Q: What does r²SCAN give for tiemannite (mercury(II) selenide) (+2.4% biaxial strain in the (111) plane, other dimensions held)?
A: The lowest optical phonon frequency at Γ (imaginary shown as negative) is 99.32 cm⁻¹.

Q: What does GGA-PBE give for Hf2NbSiO8 (P-4m2) (at 1.5 GPa)?
A: The cell length a is 3.497 Å, the lattice constant c is 10.51 Å, the volumetric mass density is 7.833 g/cc, the mean nearest-neighbour (NN) spacing is 1.980 Å and the mean distance d_avg of the 4 nearest atoms from the Nb site is 1.981 Å.

Task: estimate the GGA-PBE result for CoNiSi2 (P21) (+3% uniaxial strain along [001], other dimensions held).
Answer: D(E) averaged from about 0.2 eV below to about 0.2 eV above EF 0.424 states/eV per atom, strain energy Es 8.391 meV per atom and σ (uniaxial, tension positive) 7.882 GPa

Q: What does GGA-PBEsol give for alpha-caesium chloride (Pm-3m) (-1.5% biaxial strain in the (001) plane)?
A: The strain energy Es is 2.277 meV per atom and the average in-plane stress (tensile positive) is -0.662 GPa.

Task: estimate the LDA result for InNTi2 MAX phase.
Answer: D(E) averaged from about 0.2 eV below to about 0.2 eV above EF 0.556 states/eV per atom

Task: estimate the GGA-PBEsol result for wurtzite magnesium monoxide (at 3 GPa).
Answer: lowest optical phonon frequency at Γ (imaginary shown as negative) 293.0 cm⁻¹, mean high-frequency relative permittivity 2.979, isotropically averaged refractive index n(λ → ∞) 1.726 and extraordinary minus ordinary refractive index 0.002
Measurements on MgO (Fm-3m) at ambient pressure find an electronic permittivity of 3.01 (single crystal, two-oscillator Lorentz fit, IR reflectance dispersion analysis) and a refractive index of 1.74 (at 589 nm).

Task: estimate the GGA-PBE result for Ag2In2Sn (Cm) (+1% biaxial strain in the (100) plane).
Answer: calculated band gap 0.0 eV

Task: estimate the PW91 result for O6Pb2SnTi (Pmm2).
Answer: volume per atom 14 Å³/atom

Task: estimate the r²SCAN result for SSeZn2 (P-4m2).
Answer: energy relative to the Pmn21 phase -3.13 meV per atom

Q: What does r²SCAN give for rock-salt titanium(IV) carbide (Fm-3m) (remark: without LO-TO splitting)?
A: The highest optical phonon frequency at Γ is 508 cm⁻¹.

Task: estimate the GGA-PBEsol result for HfO5Sc2 (Cmc21).
Answer: longest O–X distance (X = first-shell neighbor) 2.277 Å

Q: What does PBE+U give for Co3NaO12Ti4 (Immm)?
A: The volume per atom is 10 Å³/atom.

Task: estimate the PBE+D3(BJ) result for CuO2Sn (P4mm) (remark: without LO-TO splitting).
Answer: highest optical phonon frequency at Γ 530 cm⁻¹

Q: What does GGA-PBE give for Sr2MgIrO6 (Fm-3m) (-1% biaxial strain in the (111) plane)?
A: The D(E) averaged from about 0.2 eV below to about 0.2 eV above EF is 0.675 states/eV per atom, the strain energy Es is 2.114 meV per atom and the average in-plane stress (tensile positive) is -2.543 GPa.

Q: What does LDA give for La2O6ScY (Amm2) (remark: doubtful)?
A: The hole effective mass (harmonic mean over directions) is 1.226 m_e.

Task: estimate the RPBE result for Ta2O5 (Pmm2) (-1% biaxial strain in the (001) plane).
Answer: electron effective mass m* 0.58 m_e

Q: What does PBEsol+D3(BJ) give for Ge3N8Si3 (Pm)?
A: The calculated smallest direct gap is 3.188 eV.

Q: What does GGA-PBEsol give for La8Te (P-62m) (+4.5% biaxial strain in the (11-20) plane, other dimensions held)?
A: The mean nearest-neighbour (NN) spacing is 3.455 Å, the shortest center-to-vertex distance in the Te coordination polyhedron is 3.267 Å and the longest Te–X distance (X = first-shell neighbor) is 4.000 Å.

Q: What does PET-OMat-S (machine-learned potential) give for Pb3S2Se (P-3m1) (-1% biaxial strain in the (0001) plane)?
A: The strain energy Es is 1.135 meV per atom and the average in-plane stress (tensile positive) is -0.642 GPa.

Task: estimate the PBEsol+D3(BJ) result for InAs (indium monoarsenide) (Pa-3).
Answer: HV (empirical estimate) 3.973 GPa, speed of sound (longitudinal, polycrystalline) 3.917 km s⁻¹, vt (polycrystal) 2.050 km s⁻¹ and Debye temperature from elastic constants 233.0 K
As measured, InAs (F-43m) has a longitudinal speed of sound of 4.35 km/s and a transverse speed of sound of 2.35 km/s. As measured, InAs (sphalerite, F-43m) has a Vickers hardness of 3.3 GPa and a Debye temperature of 249 K (0 K).

Q: What does GGA-PBEsol give for AgMn (Pm-3m) (on the lattice of CdAg)?
A: The B0 is 52 GPa.

Q: What does SevenNet-l3i5 (machine-learned potential) give for Ga3LuO6 (R3)?
A: The lowest optical phonon frequency at Γ (imaginary shown as negative) is 125.6 cm⁻¹.

Task: estimate the GGA-PBEsol result for Hf2N2O (Cm).
Answer: electron effective mass m* 1.18 m_e

Task: estimate the GGA-PBE result for defect chalcopyrite cadmium gallium telluride (+1.5% uniaxial strain along [001], other dimensions held).
Answer: calculated band gap 1.0 eV

Q: What does MACE-MPA-0 (machine-learned potential) give for MgCdZnO3 (P3m1)?
A: The ΔHf is -1.8 eV per atom.

Task: estimate the rVV10 result for PtS4Zr (P2/m).
Answer: volume per atom 21 Å³/atom

Task: estimate the SevenNet-l3i5 (machine-learned potential) result for TaNbO5 (P21/m) (+1.12% shear strain between [010] and [100]).
Answer: strain energy Es 0.283 meV per atom and stress in shear 0.563 GPa

Q: What does GGA-PBEsol give for HfN3TiV (P3m1) (+1.6% biaxial strain in the (10-10) plane)?
A: The volume per atom is 10 Å³/atom.

Task: estimate the r²SCAN result for Ba3Ti2SnO9 (Cmmm).
Answer: cell length a 5.714 Å, b-axis length 17.14 Å, lattice constant c 4.053 Å, volumetric mass density 6.446 g/cc and mean nearest-neighbour (NN) spacing 2.157 Å

Task: estimate the GFN1-xTB (tight binding) result for Bi8SSe3 (P3m1) (remark: doubtful: it relaxed to a cell whose proportions differ from the given one's by over 8%).
Answer: volume per atom 28 Å³/atom

Task: estimate the GGA-PBE result for C2NbTa (R-3m) (+2.4% biaxial strain in the (0001) plane).
Answer: D(E) averaged from about 0.2 eV below to about 0.2 eV above EF 0.362 states/eV per atom, average Fermi velocity 7.040 10⁵ m/s, strain energy Es 22.99 meV per atom and average in-plane stress (tensile positive) 13.28 GPa

Task: estimate the HSE06@PBE result for Li2IrO3 (lithium iridate) (C2/m).
Answer: calculated band gap 1.7 eV